[r²SCAN on HSE06 geometries] zinc-blende gallium(III) arsenide, Ga vacancy adjacent to an As vacancy (VGa–VAs), charge -1, spin 1/2, about Cs symmetry, nucleus: As with 4 Ga at 2.44 to 2.49 Å, 2.47 Å from the atom with the most spin, mean of 2 alike (remark: this charge is never the stable one; the sign means little, as η is near 1): eQV_zz/h at the ⁷⁵As nucleus = 32.5 MHz
[HSE06 hybrid DFT] α-quartz SiO2 (P3221), As on Si's site next to F on O's site, charge -1, spin 1/2, about C1 symmetry, nucleus: As with 3 O at 1.83 to 2.04 Å, part of the defect and with the most spin (remark: this charge is never the stable one): eQV_zz/h at the ⁷⁵As nucleus = -266 MHz, EFG asymmetry (Vxx − Vyy)/Vzz = 0.39, atomic spin population (Voronoi partitioning) = 0.685 electrons, net s-electron spin within the atom's projector augmented-wave sphere = 0.017 electrons, p contribution to the site's PAW-sphere spin magnetisation = 0.381 electrons, atomic d spin population ρd (PAW sphere) = 0.008 electrons